Simulation summary

Calculations on Ir$_{2}$GaGe in P2$_{1}$/m with a learned potential, harmonic, on a structure that the potential relaxed and DFT didn't yield a lowest optical phonon at Γ (negative if imaginary) by a learned potential of 71 cm⁻¹, a highest phonon at Γ without the LO shift by a learned potential of 280 cm⁻¹, a lowest phonon among the waves that double the cell (negative if imaginary) by a learned potential of 43 cm⁻¹, a most imaginary phonon (negative, or 0 if there is none) by a learned potential of 0 cm⁻¹, a top of the phonon spectrum by a learned potential of 281 cm⁻¹ and a mean phonon frequency by a learned potential of 169 cm⁻¹.
Calculations on ZnPd2AuO6 in Cmmm with PBEsol, fully quasi-harmonic yield a mean linear thermal expansion at 300 K in the full quasi-harmonic approximation by PBEsol of 7.4 10⁻⁶/K.
Calculations on Ba$_{2}$HfSbO$_{6}$ in Cmmm (gap: HSE06, wavelength: 589, thickness: 500) with r2SCAN with independent particles and HSE06's gap, where absorption reaches 1 per μm (remark: by direct transitions alone, 0.40 eV above the indirect gap) yield a photon energy at which absorption reaches 1 per μm of 2.69 eV.
Calculations on Sr2MnZnSb2F2 in P-4m2 with r²SCAN yield a largest atomic moment of 4.09 μB, a magnetisation of 0.00 T and a lead of parallel spins over the best other order of -197 meV per magnetic atom.
Calculations on ThSi2 in P6/mmm with linear response in PBEsol yield an electron-phonon coupling λ of 0.38.
With r²SCAN, we obtain for SnTaS$_{2}$ in P6$_{3}$/mmc a density of 7.18 g/cm³, an energy above competing phases of 2 meV/atom, a cohesive energy of 5.23 eV/atom and a states at Fermi level of 0.25 per eV per atom. Experimentally, it has a density of 7.31 g/cm³ (density from cell, neutron powder diffraction).
Calculations on ordered Rb$_{0.5}$Na$_{0.5}$BeF$_{3}$ in P1 with r2SCAN+rVV10 yield an energy of formation of -3.36 eV/atom.
Calculations on In$_{4}$SnTeI$_{4}$ in I4 with r2SCAN+rVV10 yield a mean electron mass of 0.36 m_e.